Within HSE06 with independent particles, at 589 nm, tetragonal Zr2La2O5S2 (I4/mmm) (wavelength: 589) is found to have a refractive index n at 589 nm from the HSE06 band structure (below the direct band gap) of 2.20 and a refractive-index anisotropy Δn at 589 nm from the HSE06 electronic structure (when below the direct energy gap) of 0.010.
Within HSE06 with independent particles, at 589 nm, tetragonal Y2O2Te (I4/mmm) (wavelength: 589) is found to have a refractive index n at 589 nm from the HSE06 band structure (below the direct band gap) of 2.61 and a refractive-index anisotropy Δn at 589 nm from the HSE06 electronic structure (when below the direct energy gap) of 0.359.
rhombohedral Sc2O3 (R-3c) (wavelength: 589) was studied in HSE06 with independent particles, at 589 nm, where its refractive index n at 589 nm from the HSE06 band structure (below the direct band gap) equals 1.98 and its refractive-index anisotropy Δn at 589 nm from the HSE06 electronic structure (when below the direct energy gap) equals 0.054.